Formula & Functional & Remark & Adsorption energy from the free atom (negative if bound) [eV] \\
\hline
individual Cu atom on the (100) surface of Pt & r²SCAN+rVV10 & this method missed its lab check on metal adatoms & -4.404 \\